monoclinic Ba2LaTaO6 (P21/c) by r²SCAN shifted to the HSE06 gap -> static refractive index n(0) 2.02, electronic part of the relative permittivity (εel) 4.07, refractive index n (λ = 589 nm) 2.06, Δn (long-wavelength limit) 0.018, double refraction for 589 nm light 0.019, Abbe number Vd 36
monoclinic NaCuInBr6 (C2) by r²SCAN+rVV10 shifted to the HSE06 gap -> static refractive index n(0) 2.00, electronic part of the relative permittivity (εel) 4.00, refractive index n (λ = 589 nm) 2.07, Δn (long-wavelength limit) 0.121, double refraction for 589 nm light 0.310, direct absorption onset at α = 1 μm⁻¹ 1.98 eV
monoclinic GaAl2SnSe6 (C2/c) by r²SCAN+rVV10 shifted to the HSE06 gap -> static refractive index n(0) 3.00, electronic part of the relative permittivity (εel) 8.97, refractive index n (λ = 589 nm) 2.69, Δn (long-wavelength limit) 0.429, double refraction for 589 nm light 0.541, direct absorption onset at α = 1 μm⁻¹ 0.63 eV
triclinic LiCo2TeO6 (P1) by r²SCAN+U shifted to the HSE06 gap -> static refractive index n(0) 2.22, electronic part of the relative permittivity (εel) 4.94, refractive index n (λ = 589 nm) 2.64, Δn (long-wavelength limit) 0.267, double refraction for 589 nm light 0.699, direct absorption onset at α = 1 μm⁻¹ 2.25 eV